Crystal & Space group & Case & Functional & Volume [Å³ per atom] \\
\hline
TaHfTiGe6 & P2 & pressure: 1.5 GPa & MACE-MPA-0 (machine-learned potential) & 16.4 \\